When the neutral point defect V_Mg (site 2 of 2) in Mg2GeSiN4 [No. 82] (40-atom cell) is calculated with r2SCAN, the mean outward shift of the defect site's first shell of neighbours is 0.135 Å and the largest shift of a host atom is 0.136 Å.